We ran r²SCAN on perovskite potassium trifluoronickelate and found that its density is 3.99 g/cm3, its formation energy with respect to competing phases is -24 meV/atom and its crystal binding energy relative to isolated atoms is 4.27 eV/atom. As measured, it has a density of 3.99 g/cm³ (perovskite).
We ran r²SCAN on TlLaHf2S6 (C2/m) and found that its E_form is -1.75 eV/atom.
When AgMoF6 (P-1) (element: Li) is calculated with r2SCAN+U, the mean binding energy of lithium in the interstices is 3.95 eV/atom, the average lithium insertion voltage is 3.95 V, the volume expansion upon Li insertion is 1.5 %, the number of Li atoms inserted per formula unit is 1 and the energy above the convex hull of competing phases when fully loaded with lithium is 31 meV/atom.
We ran a search for the first decomposition (r2SCAN), in part estimated by learned potentials on LiTlSr2O4 (P2/m) (remark: the crystal is unstable) and found that its energy required to liberate one O2 molecule is 0.52 eV per molecule.
We ran r²SCAN on an Os2Al3(001) slab (I4/mmm) and found that its work function is 3.22 eV.
We ran r2SCAN+U on CrTaSiO6 (P42nm) and found that its magnetic moment per atom is 0.00 Bohr magnetons per atom.
We ran a test of r2SCAN+U's magnetic order (no splitting calculated) on Cu2CoF9 (P-3m1) and found that its mean AM spin splitting at the HSE06 level is 0.000 eV.
When Mg4CoNi3Si4 (Pm) is calculated with the RPA on formation and cohesion (on PBEsol's orbitals) (remark: from ferromagnetic hcp Co), the formation energy E_f at the RPA level is -0.36 eV/atom.
We ran r²SCAN on potassium ozonide (KO3) (I4/mcm) and found that its E_form is -0.67 eV/atom. In experiments on KO3 (I4/mcm), the formation enthalpy is -62.2 kcal/mol (298 K).
We ran r2SCAN+rVV10 on CsNiCl3 (P63/mmc) and found that its density is 3.85 g/cm3, its formation energy with respect to competing phases is -59 meV/atom and its crystal binding energy relative to isolated atoms is 3.61 eV/atom.
When KMgAlSb2 (I-4m2) is calculated with HSEsol, the magnetic moment per atom is 0.00 Bohr magnetons per atom.
When As2PoTe2 (C2/m) is calculated with HSE, the calculated band-gap energy is 0.66 eV.